crystal, case, method, ¹⁴N Fermi contact hyperfine constant [MHz], ¹⁴N anisotropic hyperfine constant b (A∥ = a + 2b) [MHz], ¹⁴N quadrupole coupling constant e²qQ/h [MHz], net unpaired spin inside the atomic Voronoi polyhedron [electrons]
w-AlN, "zirconium at the aluminum position (ZrAl), charge 0, spin 1/2, about Cs symmetry, nucleus: N with 3 Al at 1.87 Å and 1 Zr at 2.22 Å, 2.22 Å from the atom with the most spin", DD-PBE0 on HSE06 geometries, -2.67, 1.59, 0.46, 0.053